Q: What does DFT (r2SCAN) give for ScRu₆P₄ (P6̄m2, No. 187)?
A: The magnetic moment is 0.00 μB per atom.

Task: estimate the DFT (r2SCAN) result for Ni₂NbAl (Fm3̄m, No. 225).
Answer: magnetic moment 0.00 μB per atom

Task: estimate the r2SCAN+rVV10 result for CaGeP₂S₆ (P2₁, No. 4).
Answer: magnetic moment 0.00 μB per atom

Q: What does r2SCAN+rVV10 give for LaAcBr₆ (P6̄, No. 174)?
A: The magnetic moment is 0.00 μB per atom.

Task: estimate the DFT-PBEsol result for TiNb₃CuGe (C2, No. 5).
Answer: magnetic moment 0.00 μB per atom

Task: estimate the r2SCAN+rVV10 result for Cs₂Zr₃O₇ (P1̄, No. 2).
Answer: magnetic moment 0.00 μB per atom

Q: What does DFT (r2SCAN) give for LiB (R3̄m, No. 166)?
A: The magnetic moment is 0.00 μB per atom.

Task: estimate the DFT (r2SCAN) result for NaBaFeH₇ (C222₁, No. 20).
Answer: magnetic moment 0.00 μB per atom

Task: estimate the DFT (r2SCAN) result for Li₄ThGe₂ (R3̄m, No. 166).
Answer: magnetic moment 0.00 μB per atom

Q: What does r2SCAN+D4 give for NH₄GaF₄ (I4̄c2, No. 120)?
A: The magnetic moment is 0.00 μB per atom.

Q: What does DFT (r2SCAN) give for Hg3TiMoO2F8 (Pc)?
A: The magnetic moment is 0.00 μB per atom.

Q: What does DFT (r2SCAN) give for NaAl(SO₄)₂ (P4̄, No. 81)?
A: The magnetic moment is 0.00 μB per atom.

Q: What does r2SCAN+rVV10 give for Zr2CBi2 (P-3m1)?
A: The magnetic moment is 0.00 μB per atom.

Task: estimate the DFT (r2SCAN) result for stannite-type CuMn₂InSe₄ (I4̄2m, No. 121).
Answer: magnetic moment 0.00 μB per atom

Q: What does r2SCAN+rVV10 give for Ga₂I₃ (R3̄, No. 148)?
A: The magnetic moment is 0.00 μB per atom.

Task: estimate the DFT (r2SCAN) result for CuAu-ordered CuGaS₂ (P4̄m2, No. 115).
Answer: magnetic moment 0.00 μB per atom